Calculated properties

* L10 PdPt: HSE06 volume 15 Å3/atom
* LuAlCl6 [C2]: GAM (remark: doubtful: it includes the strain energy of another functional's geometry) E_f -1.6 eV per atom